| crystal | space group | system | theory | result |
|---|---|---|---|---|
| KTa$_2$S$_4$ | Pmmn | - | r2SCAN | shear modulus 30 GPa; Young's modulus 77 GPa |
| Cs$_2$Ru$_8$Ir$_4$Al$_7$Ge$_3$Si$_2$ | P4mm | - | r2SCAN+rVV10 | energy of formation -0.5 eV per atom |
| Na$_2$CaCl$_4$ | Pbam | (110) facet | r2SCAN | surface energy 0.3 J/m² |
| ScAsSe | P4/nmm | - | r2SCAN | density 5.62 g/cm³; energy above competing phases 64 meV/atom; cohesive energy 4.53 eV/atom; states at Fermi level 0.14 per eV per atom |
| NiAl$_2$S$_3$ | Cmc2$_1$ | - | r2SCAN | energy of formation -0.9 eV per atom |
| Ni$_8$Ge$_8$Te$_7$SeO$_{48}$ | P312 | - | r2SCAN+U | energy of formation -1.4 eV per atom |
| LiVO(P$_2$O$_7$) | P2$_1$/c | - | r2SCAN | density 2.63 g/cm³; energy above competing phases 40 meV/atom; cohesive energy 5.38 eV/atom |
| CaTa$_2$O$_4$ | Pmm2 | - | r2SCAN | energy of formation -2.9 eV per atom |
| GeSiS3 | Pc | (010) surface | band alignment in G0W0 (on r2SCAN's bands) | ionisation energy by G0W0 at the most stable face 5.97 eV; electron affinity by G0W0 3.02 eV |
| K2Ge(PO4)2 | P-3 | (0001) surface | band alignment in G0W0 (on r2SCAN's bands) | ionisation energy by G0W0 at the most stable face 7.24 eV; electron affinity by G0W0 at the most stable face -0.68 eV |
| LaBO$_3$ (lanthanum borate) | Pnma | element: O, temperature: 1200, vacancies: 2 | PET-MAD corrected by r2SCAN, by classical dynamics | log ionic conductivity of O (or its upper limit) at 1200 K with 2% of its sites empty -1.95 log₁₀ of S/cm; activation energy of O's diffusion with 2% of its sites empty, in dynamics under a potential corrected by DFT 0.75 eV |
| HfTi$_2$Ni$_2$ | C2/m | - | r2SCAN | shear modulus 28 GPa; Young's modulus 80 GPa |